Computed values

Within DFT-PBEsol, La2YAlO6 (R-3) (remark: doubtful: two programs disagree under PBEsol) is found to have an electron effective mass of 2.86 m_e.
Within HLE17, CsRhSe2 (P-3m1) is found to have an electron effective mass of 0.51 m_e.
K5CuSbAs (R3m) was studied in DFT-PBEsol, where its electron effective mass equals 0.20 m_e.
Within r²SCAN+D3(BJ), orthorhombic BrILu2S2 (Pmm2) is found to have an electron effective mass of 0.59 m_e.
tetragonal As4BeMgSn2 (I-4) was studied in SOGGA11, where its electron effective mass equals 0.07 m_e.
Within DFT-PBEsol, tetragonal Be2HgMgSe4 (I-4) is found to have an electron effective mass of 0.17 m_e.
rhombohedral Mg3Se5Sn2 (R-3m) was studied in DFT-PBEsol, where its electron effective mass equals 0.25 m_e.
Within MS1, tetragonal Br2Cl4Rb2Ti (I4/mmm) (remark: doubtful) is found to have an electron effective mass of 2.91 m_e.
orthorhombic CdGeLi2S2Te2 (Fmm2) was studied in DFT-r2SCAN, where its electron effective mass equals 0.31 m_e.
monoclinic Cl5F3Pd2 (Cm) was studied in r²SCAN+SOC, where its electron effective mass equals 0.71 m_e.
triclinic Ga4H4S3Te (P1) was studied in rVV10, where its electron effective mass equals 0.30 m_e.
MgZn2S2Se (I-4m2) was studied in WC, where its electron effective mass equals 0.16 m_e.